Calculated properties

1. the reaction Ru(PhEt)(chd)* → Ru(PhEt)* + chd* on Ru(0001) precovered with 3.8 NH per nm², 1.59 nm² cell, PhEt: ethylbenzene, chd: 1,3-cyclohexadiene: harmonic transition-state theory on RPBE//rev-vdW-DF2 (remark: the path may rise further; only an estimate, as no saddle converged; may be too fast, as any rise to the separated fragments isn't counted) log10 of the unblocked reaction probability per gas-surface encounter at 300 °C (no blocking by the layer) -29.7